formula & space group & functional & interband spacing to the next-higher band at the electron band edge [eV] & minimum splitting between the top two valence bands near the VBM [eV] & hole effective mass in the lightest direction [m₀] & maximum eigenvalue of the hole effective-mass tensor [m₀] & energy separation between the VBM and the opposite-spin valence band edge [eV] & VB1–VB2 splitting at the VBM [eV] \\
\hline
tetragonal Ag2InBSe4 & I-4 & DFT (r2SCAN) & 1.67 & 0.80 & 0.70 & 1.46 & 0.00 & 0.96 \\
PrMnO4 & P21/c & r2SCAN+rVV10 & 0.06 & 0.00 & 1.01 & 5.31 & 1.5 & 0.00 \\
tetragonal ordered Mg0.8Hg0.2S & I-4 & DFT (r2SCAN) & 2.84 & 0.00 & 1.74 & 1.78 & 0.00 & 0.00 \\
tetragonal Cd4BeS5 & I-4 & DFT (r2SCAN) & 2.97 & 0.00 & 0.97 & 1.08 & 0.00 & 0.00 \\
orthorhombic BiScS3 & Pnma & r2SCAN+rVV10 & 0.48 & 0.00 & 0.93 & 2.16 & 0.00 & 0.19 \\
cubic PtN2 (platinum pernitride) & Pa-3 & DFT (r2SCAN) & 0.53 & 0.00 & 0.31 & 0.31 & 0.00 & 0.01 \\
tetragonal ScInS3 & I41/amd & DFT (r2SCAN) & 0.07 & 0.00 & 2.41 & 10.21 & 0.00 & 0.21 \\
monoclinic BaSeO3 (barium selenite) & P21/m & DFT (r2SCAN) & 0.59 & 0.00 & 1.60 & 5.37 & 0.00 & 0.36 \\